crystal; symmetry; theory; remark; ΔE_f [eV per atom]; expt.
trigonal AuInSn2; P-3m1, trigonal; DFT (PBE); -; -0.08; -
rhombohedral PbBi; R-3m, rhombohedral; TPSS; doubtful: it includes the strain energy of another functional's geometry; 0.02; -
rhombohedral ScInO3; R-3c, rhombohedral; DFT (PBEsol); -; -2.51; -
trigonal Ba3HfTi2O9; P-3m1, trigonal; r2SCAN meta-GGA; -; -3.55; -
In2Ga2P3As; Pmm2; revPBE+D3(BJ); doubtful: it includes the strain energy of another functional's geometry; -0.23; -
rock salt VC; Fm-3m, cubic; r2SCAN meta-GGA; -; -0.57; formation enthalpy = -100.9 kJ/mol (NaCl type)
tetragonal CsLaBi2O7; P4/mmm, tetragonal; SevenNet-l3i5 (machine-learned potential); -; -1.54; -
hexagonal Pt6GeSi2; P-62m, hexagonal; r2SCAN meta-GGA; doubtful: it includes the strain energy of another functional's geometry; -0.53; -
monoclinic RuPdNi2Ge4; Pm, monoclinic; SevenNet-0 (machine-learned potential); -; -0.36; -
ilmenite-type NaNbO3; R-3; MACE-MPA-0 (machine-learned potential); -; -2.59; NaNbO3 (Pbcm): formation enthalpy = -1315.9 kJ/mol (298 K)
rhombohedral Pb4PtO6; R-3c, rhombohedral; DFT (PBE); doubtful: it includes the strain energy of another functional's geometry; -0.81; -
monoclinic HfTaN; Pm, monoclinic; DFT (PBEsol); -; -1.24; -